Simulation summary

DFT (PBEsol) predicts that AlGa3N4 [Cm, #8] has a formation energy of -0.80 eV per atom.
DFT (PBE) gives SrIn2Al2 [Imm2] a formation energy of -0.22 eV per atom.
DFT (PBE) predicts that C3GeNb3Sn [Pm, #6] (remark: doubtful: it includes the strain energy of another functional's geometry) has a formation energy of 0.34 eV per atom.
DFT (PBEsol) predicts that BiO6Pb2Sc [Amm2, #38] (remark: doubtful: it includes the strain energy of another functional's geometry) has a formation energy of -1.61 eV per atom.
SevenNet-0 (machine-learned potential) gives O3SnZn [R32, #155] a formation energy of -1.54 eV per atom.
MACE-MPA-0 (machine-learned potential) gives CaMg4Zr [P-6m2] a formation energy of 0.04 eV per atom.
SevenNet-0 (machine-learned potential) predicts that GaInN5Sc3 [R3m, #160] has a formation energy of -1.11 eV per atom.
PET-OMat-S (machine-learned potential) gives CdS [P6_3mc, #186] a formation energy of -0.65 eV per atom. As measured, CdS (α, wurtzite, P63mc) has a formation enthalpy of -34.5 kcal/mol, or -0.748 eV/atom (298 K).
BLYP predicts that MoP4TaW2 [Amm2, #38] (remark: doubtful: it includes the strain energy of another functional's geometry) has a formation energy of -0.41 eV per atom.
optB86b-vdW gives O6Pb2ScTa [P4/mmm, #123] (remark: doubtful: it includes the strain energy of another functional's geometry) a formation energy of -2.58 eV per atom.
MACE-MPA-0 (machine-learned potential) gives θ-NTa [P-6m2, #187] a formation energy of -1.10 eV per atom. As measured, NTa (phase not stated) has a formation enthalpy of -243.3 kJ/mol, or -1.261 eV/atom (298 K).
MACE-MPA-0 (machine-learned potential) predicts that Fe2MnNi [P3m1, #156] has a formation energy of 0.06 eV per atom.